{"formula": "InGa4PSb4", "sg": "R3m", "xc": "r2SCAN meta-GGA", "electronic DOS in a window of about ±0.2 eV centered on the Fermi energy [states/eV per atom]": 0.045}
{"formula": "SrPdF6", "sg": "R-3m", "case": "(11-20) surface, 10.9 Å film", "xc": "DFT (PBEsol)", "calculated minimum vertical band gap [eV]": 1.697}
{"formula": "WRuNi2", "sg": "I-4m2", "case": "(100) surface, 3.7 Å film", "xc": "DFT (PBEsol)", "γ_surf [J/m^2]": 3.12}
{"formula": "Si4CGe3", "sg": "P-4m2", "case": "Sn_Ge center (site 1 of 2), 1 in 12", "xc": "DFT (PBEsol)", "energy of substitution [eV]": 0.96}
{"formula": "Ta4Nb4AsP7", "sg": "Cm", "case": "neutral Ta_Nb center (site 3 of 4), 32-atom cell", "xc": "WC", "electronic DOS in a window of about ±0.4 eV centered on the Fermi energy [states/eV per atom]": 0.219}
{"formula": "Hg3Zn12S3As2Se10", "sg": "Cm", "case": "close pair", "xc": "PBEsol+D3(BJ)", "remark": "doubtful: it includes the strain energy of another functional's geometry", "energy change ΔE on forming the pair from isolated defects [eV]": -0.201}
{"formula": "Ti5Ga3", "sg": "I4/mcm", "case": "(101) surface, 4.4 Å film", "xc": "PBEsol+DMFT", "maximum PM-phase persistent d-shell moment [μ_B]": 0.642, "largest instantaneous d-shell magnetic moment [μ_B]": 1.780, "quasiparticle mass enhancement": 1.417}
{"formula": "Sc6SeS5", "sg": "C2/m", "case": "(010) surface, 16.5 Å film", "xc": "SevenNet-l3i5 (machine-learned potential)", "γ_surf [J/m^2]": 1.03}
{"formula": "Ca2ZnNAs", "sg": "P4/mmm", "case": "P_As center, 25% P", "xc": "r2SCAN meta-GGA", "electronic DOS in a window of about ±0.4 eV centered on the Fermi energy [states/eV per atom]": 0.090}
{"formula": "RuBiAs", "sg": "P2_1/c", "case": "(010) surface, 12.9 Å film", "xc": "r²SCAN+SOC", "electronic DOS in a window of about ±0.2 eV centered on the Fermi energy [states/eV per atom]": 0.483}
{"formula": "HfTi3O8", "sg": "Cm", "case": "neutral v_O center (site 1 of 8), 36-atom cell, from the pure elements", "xc": "SevenNet-0 (machine-learned potential)", "formation energy E_f [eV]": 4.35}
{"formula": "RhNi3Al4", "sg": "P4/mmm", "case": "(110) surface, 8.2 Å film", "xc": "HSE06 hybrid DFT", "electronic DOS in a window of about ±0.2 eV centered on the Fermi energy [states/eV per atom]": 0.338}
{"formula": "MoVPtWSe8", "sg": "P2", "xc": "rev-vdW-DF2", "remark": "doubtful: the cell and its end members may not have kept one structure", "mixing energy relative to MoVPt2Se8 and MoVW2Se8 in the P2 structure [meV/atom]": 22.96}
{"formula": "TiPd", "sg": "P4/mmm", "case": "Cu substituting for Pd, 1 in 16", "xc": "SevenNet-0 (machine-learned potential)", "energy of substitution [eV]": 0.90}
{"formula": "Ag2Al", "sg": "P2_1/m", "case": "(010) surface, 10.4 Å film", "xc": "EAM (force field)", "γ_surf [J/m^2]": 1.11}
{"formula": "Cd4ZnSeTe4", "sg": "Cm", "case": "(010) surface, 4.5 Å film", "xc": "r²SCAN+D4", "remark": "doubtful: it includes the strain energy of another functional's geometry", "γ_surf [J/m^2]": 0.31}